r²SCAN+rVV10 predicts that KPuTe4 (P4/nbm) has an average volume of potassium atoms by Bader partitioning of 22.3 Å^3, an average volume of plutonium atoms by Bader partitioning of 22.5 Å^3 and an average volume of tellurium atoms by Bader partitioning of 40.2 Å^3. DFT (r2SCAN) gives SrAgP3O9 (P-1, triclinic) a second-order elastic constant C11 of 158 GPa, a second-order elastic constant C12 of 38.9 GPa, a second-order elastic constant C13 of 42.2 GPa, a second-order elastic constant C22 of 95.4 GPa, a second-order elastic constant C23 of 37.9 GPa and a second-order elastic constant C33 of 76.1 GPa.